DFT results

Calculations on migration of the O interstitial in zincblende gallium phosphide (neutral charge state) with RPA+ on r2SCAN's orbitals yield a migration barrier (in all three dimensions) of 2.33 eV.
Calculations on migration of the P interstitial in orthorhombic disilicon dinitride oxide (1+ charge state) with CCSD(T) embedded in RPA+ (remark: this method missed its lab check) yield a migration barrier (along [0 0 1]) of 1.00 eV.
Calculations on vacancy-mediated Al diffusion on the Hf sublattice in polar orthorhombic hafnia (5- charge state) with r²SCAN (remark: The guest and the vacancy have formal charges of one sign, so they may repel, and be kept together only by the definition) yield a migration barrier (along [0 0 1]) of 2.27 eV, a top of the highest hop in which the guest moves of 1.32 eV, a upper bound on the migration barrier (within the (0 1 0) plane) of 2.36 eV and a upper bound on the migration barrier (in all three dimensions) of 3.31 eV.
With r²SCAN, we obtain for migration of the Ru interstitial in zincblende aluminum arsenide (2+ charge state) (remark: At the highest saddle the closed shell isn't the lowest electronic state; If the spin changes on the way, to 2 unpaired electrons, the barrier in r2SCAN in the smaller cell could be as low as 2.23 eV; If the spin changes on the way, to 4 unpaired electrons, the barrier in r2SCAN could be as low as 2.14 eV; If the spin changes on the way, to 4 unpaired electrons, the barrier in HSE06 could be as low as 2.14 eV) a migration barrier (in all three dimensions) of 2.38 eV.
Calculations on migration of the In interstitial in diamond-cubic carbon (1+ charge state) with RPA+ on r2SCAN's orbitals (remark: In r2SCAN a form with the displaced host atom further from the guest, or the host further rearranged, lies up to 0.6 eV below the lowest compact form; At the highest saddle the closed shell isn't the lowest electronic state; If the spin changes on the way, to 2 unpaired electrons, the barrier in r2SCAN could be as low as 4.68 eV; If the spin changes on the way, to 2 unpaired electrons, the barrier in HSE06 could be as low as 4.81 eV; r2SCAN's gap at that k-point is only 0.21 eV in one structure, and the RPA is unsure at small gaps; r2SCAN's own value at that k-point differs by 0.54 eV from that with the cell's usual sampling, so the defect's levels disperse or its state differs) yield a migration barrier (in all three dimensions) of 4.84 eV.
With HSE, we obtain for migration of the B interstitial in monoclinic zirconium dioxide (3+ charge state) a migration barrier (along [0 0 1]) of 0.78 eV.
With RPA+ on r2SCAN's orbitals, we obtain for migration of the Al interstitial in rutile tin dioxide (3+ charge state) (remark: this method missed its lab check) a migration barrier (along [0 0 1]) of 0.25 eV.
Calculations on vacancy-mediated Sc diffusion on the Ga sublattice in β-gallium(III) oxide (3- charge state) with HSE (remark: r2SCAN's barrier changed by -0.47 eV from the smaller supercell to the larger, so it may not be converged in the cell's size; r2SCAN's value in the smaller cell, where this and the later corrections are taken, differs from the larger cell's by 0.47 eV; this method missed its lab check) yield a migration barrier (along [0 1 0]) of 1.92 eV.